surface-fluorinated α-Al₂O₃(0001), 10.2 F nm⁻², reaction Al* + CO(g) → Al(CO)* at a top Al atom (originally bonded to 3 F and 3 O), in a rebuilt form of the surface, 1.37 nm² cell by HSE06-D3(BJ)//r2SCAN+rVV10 (remark: not checked against measurements; the starting site has a lower form; the surface has many rebuilt forms, and lower ones may exist) => reaction energy of ligand uptake -0.85 eV
surface-fluorinated β-Ga₂O₃(010), 11.6 F nm⁻², reaction Ga(hfac)2* + F* + Hhfac(g) → Ga(hfac)3* + HF(g) at a top Ga atom (originally bonded to 3 F and 2 O), 1.37 nm² cell by rev-vdW-DF2//r2SCAN+rVV10 (remark: not checked against measurements; a state may be metastable; crowded by its periodic images; the surface is metastable, as it has a lower form) => reaction energy of ligand uptake 0.73 eV
fluorine-terminated m-HfO₂(-111) with a F surface density of 18.3 nm⁻², reaction Hf(C2H5)2* + F* + Zn(C2H5)2(g) → Hf(C2H5)3* + ZnF(C2H5)(g) at a top Hf atom (originally bonded to already come out onto the surface, 6.3 Å from its site, and has 6 F), in a rebuilt form of the surface, 1.31 nm² cell by rev-vdW-DF2//r2SCAN+rVV10 (remark: not checked against measurements; the surface has many rebuilt forms, and lower ones may exist; the surface is metastable, as it has a lower form) => reaction energy of ligand uptake 1.29 eV
fluorinated anatase TiO₂(101) with an F coverage of 10.3 nm⁻², reaction TiCl2* + F* + HCl(g) → TiCl3* + HF(g) at a top Ti atom (originally bonded to 4 O and 2 F), 1.16 nm² cell by r2SCAN+rVV10 (remark: not checked against measurements; a state may be metastable) => reaction energy of ligand uptake 1.53 eV